A neutral oxygen monovacancy (V$_\text{O}$) (4-fold site) in tetragonal NbBiBa$_2$O$_6$ [I4/m] (40-atom cell, from the pure elements) was studied in r²SCAN+D3(BJ), where its energy of formation equals 4.29 eV.
The (100) surface of Sr2Cu3O5 [Cmmm] (5.8 Å film) was studied in BLYP (remark: doubtful: it includes the strain energy of another functional's geometry), where its surface energy equals 0.76 J m⁻².
Within DFT (PBEsol), Zn substituting for Nb in D022 NbAl3 [I4/mmm] (1 in 9) is found to have a density of states within about 0.4 eV of the Fermi energy of 0.227 states/eV per atom.
Within PET-OMat-S (machine-learned potential), TiMnIrGe [F-43m] is found to have a compression modulus of 210 GPa.
Within r2SCAN meta-GGA, cubic CrAsTe [P2$_1$3] is found to have a magnetization M of 1.00 μB/atom.
Within DFT (PBEsol), orthorhombic Ti$_2$As [Pnma] is found to have a density of states within about 0.4 eV of the Fermi energy of 0.832 states/eV per atom.
The (001) surface of NbAu2 [Cmcm] (7.2 Å film) was studied in r²SCAN+SOC (remark: doubtful: it includes the strain energy of another functional's geometry), where its surface energy equals 1.21 J m⁻².
Within HSE06 hybrid DFT, the (100) surface of CaNiSb2 [P4/nmm] (4.3 Å film) is found to have a calculated bandgap energy of 0.00 eV.
A neutral Mo-on-Ta antisite in TaWMo5 [I4mm] (35-atom cell) was studied in r2SCAN meta-GGA, where its mean outward displacement of first-shell atoms from the defect site equals -0.021 Å and its displacement d$_{max}$ of the most displaced host atom equals 0.022 Å.
Iridium on the tantalum site (Ir$_\text{Ta}$) in orthorhombic tantalum pentoxide [Cmmm] (1 in 8) was studied in r2SCAN meta-GGA, where its ΔE$_{sub}$ equals 9.10 eV.
A neutral gallium monovacancy (V$_\text{Ga}$) (site 5 of 6) in monoclinic Ga$_8$N$_7$P [Cm] (32-atom cell) was studied in DFT (PBEsol) (remark: doubtful: the moment doesn't fit the electron count, so bands are partly filled on this k-mesh), where its total magnetization of the cell equals 1.416 μB and its maximum site-projected spin moment equals 0.409 μB.
rhombohedral Ni$_6$Fe [R$\bar{3}$] was studied in MACE-MPA-0 (machine-learned potential), where its compression modulus equals 203 GPa.
a (10$\bar{1}$1)-oriented rhombohedral Ag$_2$CaLi$_2$P$_2$ surface [R$\bar{3}$m] (3.6 Å film) was studied in r²SCAN+D4+SOC, where its conduction band minimum below the vacuum level equals 2.99 eV.
orthorhombic PbZnPt$_3$Sb [Amm2] was studied in SevenNet-l3i5 (machine-learned potential), where its compression modulus equals 92 GPa.
Arsenic on the phosphorus site (As$_\text{P}$) in triclinic Ir$_8$BaP$_4$ [P$\bar{1}$] (1 in 8) was studied in HSE06 hybrid DFT, where its ΔE$_{sub}$ equals 0.97 eV.
Within r²SCAN+D4, a (100)-oriented tetragonal MgNaSb surface [P4/nmm] (11.5 Å film) (remark: doubtful: it includes the strain energy of another functional's geometry) is found to have a surface energy of 0.60 J m⁻².
A neutral cadmium monovacancy (V$_\text{Cd}$) (site 3 of 7) in trigonal ZnCd$_7$S$_5$Se$_3$ [P3m1] (48-atom cell, from the pure elements) was studied in r²SCAN+rVV10, where its energy of formation equals 4.40 eV.
Within DFT (PBEsol), a neutral Rh vacancy in Ba3Rh2BiO9 [P-3m1] (30-atom cell, from the pure elements) (remark: doubtful) is found to have an energy of formation of 3.64 eV.
Within HSE06 hybrid DFT, tetragonal beryllium hydride [I$\bar{4}$2d] is found to have a calculated largest gap near E$_F$ of 5.864 eV and a calculated HOMO-LUMO energy gap ΔE$_{HL}$ of 5.864 eV.
Yttrium on the lanthanum site (Y$_\text{La}$) in rhombohedral SnFeLa$_2$O$_6$ [R$\bar{3}$] (1 in 6) was studied in HSE12s (remark: not the ground state), where its calculated HOMO-LUMO energy gap ΔE$_{HL}$ equals 3.365 eV, its total magnetization of the cell equals 12 μB and its maximum site-projected spin moment equals 3.666 μB.
Mg3CdHg4Se8 [C2] was studied in HSE06 hybrid DFT (remark: doubtful: it includes the strain energy of another functional's geometry), where its E$_{mix}$ (ref. MgHgSe$_2$ and CdHgSe$_2$, both C2/c) equals 0.545 meV atom⁻¹.
monoclinic Ga$_2$In$_3$As$_5$ [C2] was studied in r2SCAN meta-GGA, where its closest atom–atom distance equals 2.458 Å.
Within HSE06 hybrid DFT, a (001)-oriented baryte-type cesium permanganate surface (4.0 Å film) is found to have a surface energy of 0.08 J m⁻².
tetragonal SnPt$_7$Sb$_2$ [I4/mmm] was studied in r2SCAN meta-GGA, where its density of states within about 0.2 eV of the Fermi energy equals 0.228 states/eV per atom.